First-principles data

According to optB88-vdW, the (11-20) trigonal TaWMo2P4 surface (P3m1, no. 156) (8.1 Å film) has a WF of 4.61 eV.